{"compound": "o-ZrO2 (Pca21) with 6.25 cation % La filled layer by layer into adjacent cation planes stacked along [001] and compensating vacancies at 1.56% of the O positions", "system": "stress-free, Zr30La2O63 cell, uniform polarization reversal with the polar and spacer layers swapping roles", "method": "r2SCAN+rVV10", "cell volume per cation at the saddle point [Å^3]": 34.62, "theoretical electronic band gap (at the transition state) [eV]": 3.96}
{"compound": "polar orthorhombic (Pca21) Hf0.5Zr0.5O2 with Sn on 6.25% of the cation sites and uncompensated vacancies on 3.12% of the O sites", "system": "stress-free, one quasi-random Hf15Zr15Sn2O62 cell", "method": "r2SCAN+rVV10", "volume per cation site [Å^3]": 33.63, "mean polar off-site displacement of the anion sublattice from fluorite [Å]": 0.275}
{"compound": "tetragonal ZrO2 (P42/nmc)", "system": "clamped to the polar phase's (001) plane at -1% biaxial strain, in its own lowest orientation", "method": "r2SCAN+rVV10", "volume per cation site [Å^3]": 33.33, "average in-plane normal stress, (σ1 + σ2)/2, tension positive [GPa]": -3.0}
{"compound": "polar orthorhombic (Pca21) Hf0.5Zr0.5O2 with Ge on 6.25% of the cation sites", "system": "(001) film at -1% biaxial strain, one quasi-random Hf15Zr15Ge2O64 cell, uniform polarization reversal with the polar and spacer layers swapping roles", "method": "r2SCAN+rVV10", "cell volume per cation at the saddle point [Å^3]": 32.96, "theoretical electronic band gap (at the transition state) [eV]": 4.60}
{"compound": "rs-AlN with 25 cation% Mg and 25 cation% Zr", "system": "stress-free, one quasi-random Al24Mg12Zr12N48 cell", "method": "r2SCAN+rVV10", "volume per cation site [Å^3]": 19.76}
{"compound": "Y-doped, O-deficient tetragonal HfO2 (P42/nmc) with Y on 6.25% of cation sites and compensating vacancies on 1.56% of O sites", "system": "clamped to the polar phase's (001) plane at +1% biaxial strain, in its own lowest orientation, one quasi-random Hf30Y2O63 cell", "method": "r2SCAN+rVV10", "remark": "the tetragonal cell is distorted, and is tetragonal only on average", "volume per cation site [Å^3]": 34.21, "average in-plane normal stress, (σ1 + σ2)/2, tension positive [GPa]": 1.0}
{"compound": "planar-constrained hexagonal h-AlN with 16.7% of the cations replaced by Gd", "system": "clamped to the wurtzite phase's (0001) plane at +2% biaxial strain, one quasi-random Al40Gd8N48 cell", "method": "r2SCAN+rVV10", "volume per cation site [Å^3]": 21.65, "c-to-a ratio": 1.402, "average in-plane normal stress, (σ1 + σ2)/2, tension positive [GPa]": -13.8}
{"compound": "antipolar Pbca HfO2 co-doped with 6.25% La and 6.25% Y on the cation sublattice and charge-compensated by 3.12% vacancies on the O sublattice", "system": "stress-free, one quasi-random Hf28La2Y2O62 cell", "method": "r2SCAN+rVV10", "volume per cation site [Å^3]": 34.09}
{"compound": "wurtzite GaN co-doped with Mg (4.17% of cation sites) and Ti (4.17% of cation sites)", "system": "stress-free, one quasi-random Ga44Mg2Ti2N48 cell, uniform polarization reversal through the layered hexagonal structure", "method": "r2SCAN+rVV10", "cell volume per cation at the saddle point [Å^3]": 22.22, "transition-state c/a ratio": 1.405, "theoretical electronic band gap (at the transition state) [eV]": 1.99}
{"compound": "vacancy-compensated Sc-doped Pca2₁ Hf0.5Zr0.5O2, Sc on 6.25% of cation sites and vacancies on 1.56% of O sites", "system": "clamped to the polar phase's (001) plane at +2% biaxial strain, in its own lowest orientation, one quasi-random Hf15Zr15Sc2O63 cell", "method": "r2SCAN+rVV10", "volume per cation site [Å^3]": 34.22, "average in-plane normal stress, (σ1 + σ2)/2, tension positive [GPa]": 6.0}
{"compound": "vacancy-compensated Ca-doped Pca2₁ Hf0.5Zr0.5O2, Ca on 3.12% of cation sites and vacancies on 1.56% of O sites", "system": "clamped to the polar phase's (001) plane at +2% biaxial strain, in its own lowest orientation, one quasi-random Zr16Hf15CaO63 cell", "method": "r2SCAN+rVV10", "volume per cation site [Å^3]": 34.39, "average in-plane normal stress, (σ1 + σ2)/2, tension positive [GPa]": 5.8}
{"compound": "Al-Nb co-doped m-HfO2 (P21/c), 6.25 cat% Al and 6.25 cat% Nb", "system": "clamped to the polar phase's (001) plane at -2% biaxial strain, in its own lowest orientation, one quasi-random Hf28Al2Nb2O64 cell", "method": "r2SCAN+rVV10", "volume per cation site [Å^3]": 32.92, "average in-plane normal stress, (σ1 + σ2)/2, tension positive [GPa]": -7.8}
{"compound": "Ti:ZrO2 in the antipolar Pbca phase, 25 cation% Ti", "system": "stress-free, one quasi-random Zr24Ti8O64 cell", "method": "r2SCAN+rVV10", "volume per cation site [Å^3]": 32.17}
{"compound": "tetragonal (P42/nmc) Hf0.5Zr0.5O2 with N on 1.56% of the anion sites and F on 1.56% of the anion sites", "system": "stress-free, one quasi-random Hf16Zr16O62NF cell", "method": "r2SCAN+rVV10", "volume per cation site [Å^3]": 33.40}
{"compound": "wurtzite AlN with Be on 6.25% of the cation sites and compensating vacancies on 2.08% of the N sites", "system": "stress-free, one quasi-random Al45Be3N47 cell, lowest unconstrained path found for polarization reversal in 48 formula units", "method": "r2SCAN+rVV10", "cell volume per cation at the saddle point [Å^3]": 20.96, "transition-state c/a ratio": 1.609, "theoretical electronic band gap (at the transition state) [eV]": 2.01}
{"compound": "wurtzite GaN with Sc on 50% of the cation sites", "system": "stress-free, one quasi-random Ga24Sc24N48 cell, lowest unconstrained path found for polarization reversal in 48 formula units", "method": "r2SCAN+rVV10", "cell volume per cation at the saddle point [Å^3]": 24.84, "transition-state c/a ratio": 1.386, "theoretical electronic band gap (at the transition state) [eV]": 1.98}
{"compound": "vacancy-compensated Y-doped Pca2₁ ZrO2, Y on 6.25% of cation sites and vacancies on 1.56% of O sites", "system": "(001) film at +2% biaxial strain, one quasi-random Zr30Y2O63 cell, uniform polarization reversal through the tetragonal structure", "method": "r2SCAN+rVV10", "remark": "the tetragonal structure is no minimum here, so the path may pass by others", "cell volume per cation at the saddle point [Å^3]": 35.26, "theoretical electronic band gap (at the transition state) [eV]": 4.07}
{"compound": "wurtzite AlN alloyed with Sc at 27.1% of the cation sites", "system": "(0001) film at +1% biaxial strain, one quasi-random Al35Sc13N48 cell, lowest unconstrained path found for polarization reversal in 48 formula units", "method": "r2SCAN+rVV10", "cell volume per cation at the saddle point [Å^3]": 22.83, "transition-state c/a ratio": 1.521, "theoretical electronic band gap (at the transition state) [eV]": 3.16}
{"compound": "wurtzite GaN with Gd on 8.33% of the cation sites", "system": "(0001) film at -3% biaxial strain, one quasi-random Ga44Gd4N48 cell", "method": "r2SCAN+rVV10", "volume per cation site [Å^3]": 22.70, "c-to-a ratio": 1.696, "mean wurtzite internal parameter u": 0.3699, "average in-plane normal stress, (σ1 + σ2)/2, tension positive [GPa]": -12.6}
{"compound": "C:HfO2 in the antipolar Pbca phase, 6.25 cation% C", "system": "stress-free, one quasi-random Hf30C2O64 cell", "method": "r2SCAN+rVV10", "volume per cation site [Å^3]": 32.96}
{"compound": "planar-constrained hexagonal h-AlN with 8.33% of the cations replaced by Er", "system": "stress-free, one quasi-random Al44Er4N48 cell", "method": "r2SCAN+rVV10", "volume per cation site [Å^3]": 20.52, "c-to-a ratio": 1.265}
{"compound": "N-substituted o-Hf0.5Zr0.5O2 (Pca2₁, polar) with N on 9.38% of anion sites and compensating vacancies on 4.69% of O sites", "system": "stress-free, one quasi-random Hf16Zr16O55N6 cell", "method": "r2SCAN+rVV10", "remark": "a more distorted form of the stress-free polar phase is lower", "volume per cation site [Å^3]": 33.63, "mean polar off-site displacement of the anion sublattice from fluorite [Å]": 0.216}
{"compound": "wurtzite GaN co-doped with Sr (8.33% of cation sites) and Si (8.33% of cation sites)", "system": "stress-free, one quasi-random Ga40Sr4Si4N48 cell", "method": "r2SCAN+rVV10", "volume per cation site [Å^3]": 23.48, "c-to-a ratio": 1.631, "mean wurtzite internal parameter u": 0.3768}
{"compound": "polar orthorhombic (Pca21) HfO2 with Al on 6.25% of the cation sites and compensating vacancies on 1.56% of the O sites", "system": "(111) film at +1% biaxial strain, one quasi-random Hf30Al2O63 cell, uniform polarization reversal through the tetragonal structure", "method": "r2SCAN+rVV10", "remark": "the tetragonal structure is distorted", "cell volume per cation at the saddle point [Å^3]": 33.41, "theoretical electronic band gap (at the transition state) [eV]": 4.36}
{"compound": "rs-AlN with 25 cation% Ca and 25 cation% Hf", "system": "stress-free, one quasi-random Al24Ca12Hf12N48 cell", "method": "r2SCAN+rVV10", "volume per cation site [Å^3]": 21.92}
{"compound": "polar orthorhombic (Pca21) HfO2 with Pr on 6.25% of the cation sites and compensating vacancies on 1.56% of the O sites", "system": "stress-free, one quasi-random Hf30Pr2O63 cell", "method": "r2SCAN+rVV10", "volume per cation site [Å^3]": 33.71, "mean polar off-site displacement of the anion sublattice from fluorite [Å]": 0.277}
{"compound": "tetragonal ZrO2 (P42/nmc) with cation sites 6.25% occupied by Y and O sites 1.56% vacant for compensation and 3.12% vacant uncompensated", "system": "stress-free, one quasi-random Zr30Y2O61 cell", "method": "r2SCAN+rVV10", "volume per cation site [Å^3]": 33.57}
{"compound": "vacancy-compensated La-doped Pca2₁ Hf0.5Zr0.5O2, La on 6.25% of cation sites and vacancies on 1.56% of O sites", "system": "(111) film at -2% biaxial strain, one quasi-random Hf15Zr15La2O63 cell", "method": "r2SCAN+rVV10", "volume per cation site [Å^3]": 33.49, "mean polar off-site displacement of the anion sublattice from fluorite [Å]": 0.282, "average in-plane normal stress, (σ1 + σ2)/2, tension positive [GPa]": -7.5}
{"compound": "ZrO2:(Ga,F) in the polar Pca2₁ phase, 6.25% cation-site Ga and 3.12% anion-site F", "system": "stress-free, one quasi-random Zr30Ga2O62F2 cell", "method": "r2SCAN+rVV10", "volume per cation site [Å^3]": 33.84, "mean polar off-site displacement of the anion sublattice from fluorite [Å]": 0.253}
{"compound": "wurtzite Al0.75Sc0.25N alloyed with Ga at 8.33% of the cation sites", "system": "(0001) film at -2% biaxial strain, one quasi-random Al32Sc12Ga4N48 cell, uniform polarization reversal through the layered hexagonal structure", "method": "r2SCAN+rVV10", "cell volume per cation at the saddle point [Å^3]": 19.99, "transition-state c/a ratio": 1.465, "theoretical electronic band gap (at the transition state) [eV]": 2.24}
{"compound": "wurtzite GaN with Sc on 29.2% of the cation sites", "system": "stress-free, one quasi-random Ga34Sc14N48 cell, uniform polarization reversal through the layered hexagonal structure", "method": "r2SCAN+rVV10", "cell volume per cation at the saddle point [Å^3]": 23.23, "transition-state c/a ratio": 1.326, "theoretical electronic band gap (at the transition state) [eV]": 2.09}
{"compound": "HfO2 (polar orthorhombic, No. 29) doped with Y and Nb on 6.25% and 6.25% of the cation sites respectively", "system": "stress-free, one quasi-random Hf28Y2Nb2O64 cell, lowest unconstrained path found for polarization reversal in 32 formula units", "method": "r2SCAN+rVV10", "cell volume per cation at the saddle point [Å^3]": 33.07, "theoretical electronic band gap (at the transition state) [eV]": 3.54}